With PET-OMat-S (machine-learned potential), we obtain for TiZr2CrN4 (R3m) a Voigt–Reuss–Hill shear modulus of 142.0 GPa, an aggregate Young's modulus Y (VRH) of 353.4 GPa, an elastic stiffness constant C11 of 426.8 GPa, an elastic stiffness constant C12 of 133.6 GPa, an elastic stiffness constant C13 of 149.4 GPa and an elastic stiffness constant C33 of 357.1 GPa.

With r2SCAN, we obtain for TlRbLa2O4 (P-6m2) (on the lattice of CsRbLa2O4) a Voigt–Reuss–Hill shear modulus of 21.51 GPa, an aggregate Young's modulus Y (VRH) of 57.53 GPa, an elastic stiffness constant C11 of 129.4 GPa, an elastic stiffness constant C12 of 63.39 GPa and an elastic stiffness constant C13 of 21.12 GPa.

Calculations on PtNi3Ge2 (P4mm) with PET-OMat-S (machine-learned potential) yield a Voigt–Reuss–Hill shear modulus of 24.77 GPa, an aggregate Young's modulus Y (VRH) of 70.93 GPa, an elastic stiffness constant C11 of 196.3 GPa, an elastic stiffness constant C12 of 166.2 GPa, an elastic stiffness constant C13 of 138.0 GPa and an elastic stiffness constant C33 of 291.4 GPa.

Calculations on AgScSeTe (R3m) with PBEsol yield a Voigt–Reuss–Hill shear modulus of 11.91 GPa, an aggregate Young's modulus Y (VRH) of 33.34 GPa, an elastic stiffness constant C11 of 95.03 GPa, an elastic stiffness constant C12 of 60.17 GPa and an elastic stiffness constant C13 of 43.04 GPa.

Calculations on Li2HfBr6 (P-31m) with MACE-MPA-0+D3(BJ) (machine-learned potential) yield a Voigt–Reuss–Hill shear modulus of 10.61 GPa, an aggregate Young's modulus Y (VRH) of 26.49 GPa, an elastic stiffness constant C11 of 48.59 GPa, an elastic stiffness constant C12 of 11.78 GPa, an elastic stiffness constant C13 of 4.35 GPa and an elastic stiffness constant C33 of 28.04 GPa.

Measurements on BaB6 (Pm-3m) find a Young's modulus of 385 GPa (298 K). Calculations on barium hexaboride (BaB6) (Pm-3m) with PET-MAD-S 1.6 (machine-learned potential) yield a Voigt–Reuss–Hill shear modulus of 112.7 GPa, an aggregate Young's modulus Y (VRH) of 268.4 GPa, an elastic stiffness constant C11 of 324.8 GPa, an elastic stiffness constant C12 of 54.67 GPa, an elastic stiffness constant C44 of 99.85 GPa and a νH of 0.191.

Calculations on 9R-barium germanate (R-3m) with rigid-ion Morse (force field) yield a Voigt–Reuss–Hill shear modulus of 69.32 GPa, an aggregate Young's modulus Y (VRH) of 176.9 GPa, an elastic stiffness constant C11 of 219.6 GPa, an elastic stiffness constant C12 of 89.47 GPa, an elastic stiffness constant C13 of 57.25 GPa and an elastic stiffness constant C33 of 350.6 GPa.

Calculations on ordered Sb2S1.5Te1.5 (Cm) with PET-OMat-S+D3(BJ) (machine-learned potential) yield a Voigt–Reuss–Hill shear modulus of 15.14 GPa, an aggregate Young's modulus Y (VRH) of 38.75 GPa and a νH of 0.280.